Crystal  Space group  System  Theory  Result
CaAg2GeSi  No. 107  -  r2SCAN  ρ_0λ along c 11.95 10⁻¹⁶ Ω m²
CdSc2ZrO  No. 123  -  r2SCAN  ρ_0λ along c 13.38 10⁻¹⁶ Ω m²
CaAl2SiSn  P3m1  on the lattice of SrAl2SiSn  PBEsol  ρ_0λ along c 123.9 10⁻¹⁶ Ω m²
SrLaCu2As2  No. 164  with the lattice vectors of SrLaPt2As2  PBEsol  ρ_0λ along c 126.2 10⁻¹⁶ Ω m²
YMo5  No. 123  -  PBEsol  ρ_0λ along c 18.28 10⁻¹⁶ Ω m²
SrMgZnSi2  No. 119  with the lattice vectors of SrAgZnSi2  PBEsol  ρ_0λ along c 31.93 10⁻¹⁶ Ω m²
Ba2Zn2SiGe  P-6m2  -  r2SCAN  ρ_0λ along c 155.6 10⁻¹⁶ Ω m²
SrPtGe2Si  I4mm  -  r2SCAN  ρ_0λ along c 18.13 10⁻¹⁶ Ω m²
InCu3O2  No. 166  at 15 gigapascals  r2SCAN  ρ_0λ along c 64.95 10⁻¹⁶ Ω m²
TaCu2Al3  No. 99  -  r2SCAN  ρ_0λ along c 12.77 10⁻¹⁶ Ω m²
CaPdAuGa2  No. 119  -  PBEsol  ρ_0λ along c 13.05 10⁻¹⁶ Ω m²
Cu2Sb (dicopper antimonide)  No. 194  -  PBEsol  ρ_0λ along c 8.808 10⁻¹⁶ Ω m²
KPt2P2  I4/mmm  -  r2SCAN  ρ_0λ along c 326.7 10⁻¹⁶ Ω m²
SrMgZnGa2  No. 119  -  r2SCAN  ρ_0λ along c 11.12 10⁻¹⁶ Ω m²
KGeO3  No. 99  -  PBEsol  ρ_0λ along c 121.4 10⁻¹⁶ Ω m²
La2YGa  No. 123  -  r2SCAN  ρ_0λ along c 16.04 10⁻¹⁶ Ω m²
HfCdZn  No. 129  with the lattice vectors of HfAgZn  r2SCAN  ρ_0λ along c 20.17 10⁻¹⁶ Ω m²
SrPd2GeP  No. 107  -  r2SCAN  ρ_0λ along c 10.90 10⁻¹⁶ Ω m²
La3MgN  No. 123  with the lattice vectors of La3ZnN  PBEsol  ρ_0λ along c 20.89 10⁻¹⁶ Ω m²
Y2Al2Se  R-3m  -  PBEsol  ρ_0λ along c 38.70 10⁻¹⁶ Ω m²; isotropic Poisson ratio (VRH) 0.231; speed of sound (longitudinal, polycrystalline) 5.492 km/s; aggregate shear-wave velocity V_S 3.248 km/s; Debye temperature from elastic constants 380.3 K
AlNiP  No. 129  -  r2SCAN  ρ_0λ along c 66.83 10⁻¹⁶ Ω m²
Ti5Mo  No. 123  -  PBEsol  ρ_0λ along c 13.90 10⁻¹⁶ Ω m²
YScGa  No. 129  with the lattice vectors of YScSn  r2SCAN  ρ_0λ along c 31.93 10⁻¹⁶ Ω m²
InMg  No. 123  -  r2SCAN  ρ_0λ along c 8.451 10⁻¹⁶ Ω m²
RuCu5  R32  -  r2SCAN  ρ_0λ along c 18.27 10⁻¹⁶ Ω m²
Ba2Mg3Ga  No. 166  -  r2SCAN  ρ_0λ along c 16.11 10⁻¹⁶ Ω m²
CaRu2SiGe  I4mm  on the lattice of CaCo2SiGe  r2SCAN  ρ_0λ along c 13.05 10⁻¹⁶ Ω m²
NbS (niobium monosulfide)  No. 194  initial structure: wurtzite  PBEsol  ρ_0λ along c 5.344 10⁻¹⁶ Ω m²; energy relative to the NiAs-type phase 534.9 meV atom⁻¹
Mg2LaPtGa  I4mm  -  r2SCAN  ρ_0λ along c 16.88 10⁻¹⁶ Ω m²
ordered PdIn0.5Al0.5  No. 123  -  r2SCAN  ρ_0λ along c 11.52 10⁻¹⁶ Ω m²
Hf5In  P4/mmm  on the lattice of Nb5In  PBEsol  ρ_0λ along c 23.18 10⁻¹⁶ Ω m²
AuSbSn  P4/nmm  -  r2SCAN  ρ_0λ along c 17.33 10⁻¹⁶ Ω m²